First-principles data

1. Mg3MnNi8 (space group R3m, #160): r2SCAN nearest neighbours (Ni–Ni) 2.36 Å, nearest neighbours (Mg–Ni) 2.74 Å, nearest neighbours (Mn–Ni) 2.75 Å